DFT results

LiAlB4 (space group P6/mmm, no. 191), spin-orbit: if heavy by linear response in r2SCAN → electron-phonon coupling constant 0.64
V5WSi2 (space group P-4m2, no. 115) by linear response in PBEsol → electron-phonon coupling constant 1.16
KMgB4 (space group P6/mmm), spin-orbit: if heavy by linear response in r2SCAN → electron-phonon coupling constant 0.80
Zr2Mo3Al (space group P63/mmc, no. 194), spin-orbit: if heavy by linear response in r2SCAN → electron-phonon coupling constant 0.54
Ti2Mo2N3 (space group I4/mmm, no. 139), spin-orbit: if heavy by linear response in r2SCAN → electron-phonon coupling constant 0.66
V3B7 (space group P6/m, no. 175), spin-orbit: if heavy by linear response in r2SCAN → electron-phonon coupling constant 0.18
Nb2In2N (space group P63/mmc, no. 194), spin-orbit: if heavy by linear response in r2SCAN → electron-phonon coupling constant 0.90
Al2B5 (space group C2/m) by linear response in r2SCAN → electron-phonon coupling constant 0.40
LiTb3Ir2 (space group P-3m1) by linear response in r2SCAN → electron-phonon coupling constant 0.26
LiLa2O3 (space group Immm, no. 71) by linear response in PBEsol → electron-phonon coupling constant 0.40
Ti4NbN5 (space group I4/m, no. 87), spin-orbit: if heavy by linear response in r2SCAN → electron-phonon coupling constant 0.86
SrNi2Si (space group R-3m, no. 166) by linear response in r2SCAN → electron-phonon coupling constant 0.32
Nb4C3S2 (space group P-3m1, no. 164), spin-orbit: if heavy by linear response in r2SCAN → electron-phonon coupling constant 0.32
Zr6N5 (space group R-3m, no. 166) by linear response in r2SCAN → electron-phonon coupling constant 0.61
Sc6O5N (space group P-3m1) by linear response in r2SCAN → electron-phonon coupling constant 1.08
Tc7N (space group R-3) by linear response in PBEsol → electron-phonon coupling constant 0.91